Simulation summary

Task: estimate the HSE06+BSE result for Ruddlesden-Popper Ba2ZrO4 (under uniaxial strain of +3% in the [001] direction).
Answer: reflectance at 589 nm 13.59 % and refractive index at 589 nm 2.168

Task: estimate the OFR2 result for TiW3C2N2 (P3m1) (lattice parameters set to CrW3C2N2 values).
Answer: total magnetic moment per atom 0.1 Bohr magnetons per atom

Task: estimate the r²SCAN result for Y2CoRu2 (Immm).
Answer: average DOS within approximately ±0.2 eV of the Fermi level 0.578 states/eV per atom, DOS spin polarization near E_F -10.42 %, G_Hill 37.95 GPa, Young's modulus (Voigt–Reuss–Hill average) 102.8 GPa, max. atomic spin moment m_s 1.747 μB and Poisson's ratio (Hill) 0.354

Q: What does revTPSS give for Co3Sb (Pm-3m)?
A: The calculated band gap is 0.0 eV.

Task: estimate the GGA-PBEsol result for Y6ScInN8 (P2/m).
Answer: conduction-band effective mass 0.21 m_0

Task: estimate the r²SCAN result for LaPdZn (Pnma) (under uniaxial strain of +1% in the [001] direction).
Answer: distance from zinc to the furthest atom in its first coordination sphere 2.796 Å and ⟨ε_⊥⟩ -0.398 %

Q: What does HSE give for HgIn2O4 (Fd-3m)?
A: The volume per atom is 14 A^3/atom.

Task: estimate the r²SCAN+rVV10 result for Mn3Sn (Fm-3m) (remark: not the ground state).
Answer: calculated band gap 0.0 eV
When Mn3Sn (P63/mmc) is measured, the band gap is 0 eV (a metal, no gap).

Q: What does HSE give for Ba2LaNbO6 (C2/m)?
A: The calculated band gap is 4.6 eV.

Task: estimate the r²SCAN+rVV10 result for VMo2NbS8 (P2/m) (remark: doubtful: it includes the strain energy of another functional's geometry).
Answer: E_f -0.9 eV/atom

Q: What does r²SCAN give for beryllia (P42/mnm)?
A: The wavenumber of the lowest-lying optical phonon at the Brillouin zone centre (negative if imaginary) is 189.1 cm-1.

Task: estimate the HSE result for MgCdHg4Se2Te4 (C2).
Answer: volume per atom 32 A^3/atom

Q: What does MACE-MPA-0 (machine-learned potential) give for Ti6IrGa2 (P-62m)?
A: The E_f is -0.5 eV/atom.

Task: estimate the AK13 result for Li2SiSe3 (Cc).
Answer: calculated minimum direct band gap 3.463 eV

Task: estimate the MACE-MPA-0 (machine-learned potential) result for PbIn2O4 (Fd-3m).
Answer: E_f -1.6 eV/atom

Task: estimate the MACE-MPA-0 (machine-learned potential) result for LaZn2Si2N (P4/mmm).
Answer: elastic constant C44 42.30 GPa, highest Γ-point phonon frequency of the simulation cell 491.0 cm-1, Poisson's ratio (Hill) 0.344, aggregate compressional wave velocity V_P 5.314 km/s, transverse wave speed c_T in a polycrystalline solid 2.591 km/s and θ_D from elastic constants 341.2 K

Task: estimate the r²SCAN result for lanthanum yttriate (R-3).
Answer: calculated minimum direct band gap 4.911 eV

Q: What does r²SCAN give for SrYFe2O5 (P4/mmm)?
A: The E_f is -2.5 eV/atom.

Q: What does PET-OMat-S (machine-learned potential) give for Ta4C3P (R-3m) (remark: without LO-TO splitting)?
A: The highest-frequency Γ mode without LO–TO splitting is 654 cm-1.

Q: What does MS-B86bl give for CrRh5 (P4/mmm) (under uniaxial strain of +2.4% in the [100] direction)?
A: The average DOS within approximately ±0.2 eV of the Fermi level is 1.085 states/eV per atom, the strain-induced change in total energy is 10.33 meV per atom and the stress along the uniaxial loading direction (positive for tension) is 10.35 GPa.

Q: What does GGA-PBEsol give for Hf3Mn2Ag (P4/mmm) (at 10 GPa)?
A: The reflectance at 589 nm is 54.28 %, the refractive index at 589 nm is 3.799, the k (589 nm) is 3.195, the refractive index at 193 nm is 1.588 and the k (193 nm) is 2.564.

Q: What does r²SCAN give for MoCu3Se4 (P-43m)?
A: The cell parameter a is 5.605 Å, the crystal density is 5.680 g/cc and the average nearest-neighbor distance ⟨d_NN⟩ is 2.423 Å.

Task: estimate the PBE+U result for HgNi2O4 (Fd-3m).
Answer: cell parameter a 8.723 Å

Q: What does LDA give for ZrTi6C2N5 (Cm) (under uniaxial strain of -3% in the [010] direction)?
A: The average DOS within approximately ±0.4 eV of the Fermi level is 0.331 states/eV per atom.

Task: estimate the HSE result for magnesium hexafluorostannate (R-3) (remark: doubtful: two programs disagree under PBEsol).
Answer: Poisson's ratio (Hill) -0.034

Q: What does PBEsol+DMFT give for CaMn2N3 (Cmcm)?
A: The largest paramagnetic-state d-shell local moment at long times is 0.486 μB, the max. instantaneous d moment is 1.974 μB and the quasiparticle mass enhancement is 1.539.

Q: What does r²SCAN give for Ta3NbW2Ru2 (Pmm2)?
A: The E_f is -0.3 eV/atom.

Task: estimate the GGA-PBEsol result for Rh3Au5 (I-4m2).
Answer: average DOS within approximately ±0.2 eV of the Fermi level 1.228 states/eV per atom

Q: What does r²SCAN+D3(BJ) give for In2O (R-3m)?
A: The volume per atom is 20 A^3/atom.

Task: estimate the GGA-PBEsol result for Sr2IrPt3Tl4 (P-4m2).
Answer: volume per atom 23 A^3/atom

Task: estimate the HSE result for caesium bismuth telluride (C2/m) (under biaxial strain of +2% in the (100) plane, other dimensions fixed).
Answer: calculated minimum direct band gap 0.889 eV, strain-induced change in total energy 5.146 meV per atom and average of the two in-plane principal stresses (tension taken as positive) 1.007 GPa
In experiments on unstrained CsBi4Te6 (C2/m), the band gap is 0.1 eV (approximate value).

Q: What does GGA-PBEsol give for VAg8 (I4/mmm)?
A: The average DOS within approximately ±0.2 eV of the Fermi level is 0.688 states/eV per atom, the DOS spin polarization near E_F is 47.42 % and the max. atomic spin moment m_s is 2.537 μB.